First-principles data

transition-state theory on HSE06-D3(BJ)//r2SCAN+rVV10 run on amorphous Al2O3 with 7.2 OH per 100 Å² of surface, reaction Mo(CO)6 → Mo(CO)5* + CO at a full inhibitor layer of (dimethylamino)trimethylsilane (bound by SiMe3(NMe2) + H* → SiC3H9* + C2H7N; 2.7 per nm²), less one molecule per cell,, 10 Pa gas pressure, 1.11 nm² cell (remark: not checked against measurements; one patch of a glass that a learned potential made; the slab has a lower form; with estimated vibrations) finished: Arrhenius activation energy of the reaction from the adsorbed state (250 °C) = 1.27 eV, log10 of the rate constant of the reaction from the adsorbed state in s⁻¹ (250 °C) = -0.9, log10 of the reverse rate constant in s⁻¹ (250 °C) = 4.4, log10 of the reaction probability per collision (250 °C) = -11.2
transition-state theory on HSE06-D3(BJ)//r2SCAN+rVV10 run on amorphous TiO2 with 4.1 OH per 100 Å² of surface, reaction [C4H9S]* + MoCl5 → Cl* + [C4H9S]MoCl4 at a full inhibitor layer of butanethiol (bound by BuSH + OH* → C4H9S* + H2O; 2.7 per nm²), 10 Pa gas pressure, 1.46 nm² cell (remark: not checked against measurements; from a constrained structure, not a true saddle; one patch of a glass that a learned potential made; the products lie above the transition state; with estimated vibrations) finished: Arrhenius activation energy of the reaction from the adsorbed state (400 °C) = 0.23 eV, log10 of the rate constant of the reaction from the adsorbed state in s⁻¹ (400 °C) = 11.5, log10 of the reaction probability per collision (400 °C) = 0.0